Calculated properties

* 3C-carborundum: r²SCAN+D3(BJ) (remark: doubtful: it includes the strain energy of another functional's geometry) structural energy difference relative to the P63mc form 1.29 meV per atom
* wurtzite zinc(II) sulfide, started as wurtzite: DFT-LDA (remark: doubtful: it includes the strain energy of another functional's geometry) structural energy difference relative to the P63mc form 2.60 meV per atom
* hexagonal molybdenum mononitride (MoN) (P6$_{3}$/mmc): SevenNet-0 (machine-learned potential) structural energy difference relative to the P63mc form 38.93 meV per atom
* monoclinic tungsten mononitride (WN) (C2/m): DFT (PBE) (remark: doubtful: it includes the strain energy of another functional's geometry) structural energy difference relative to the P63mc form 88.03 meV per atom